First-principles data

intralayer interstitial Si_i in unsupported monolayer MoSi2N4 by rev-vdW-DF2 (remark: the same atoms are lower as another defect; such values missed their lab check) => transition level above valence band (+1/0) 0.26 eV, transition level below conduction band (+1/0) 1.50 eV, transition level relative to the vacuum level (+1/0) -5.32 eV, transition level above valence band (0/-1) 1.83 eV, transition level below conduction band (0/-1) -0.07 eV, transition level relative to the vacuum level (0/-1) -3.75 eV
Pb2ZrTiO6 (PZT 50/50) (No. 160), Ti-site Ru (Ru_Ti) by r2SCAN with HSE06 band edges (remark: less sure for a partly filled d or f shell; a charge may not be stable; the host's gap is unsure) => transition level above valence band (+4/+3) 0.33 eV, transition level below conduction band (+4/+3) 3.55 eV, transition level above valence band (+3/+2) 0.41 eV, transition level below conduction band (+3/+2) 3.46 eV, transition level above valence band (+2/+1) 0.44 eV, transition level below conduction band (+2/+1) 3.44 eV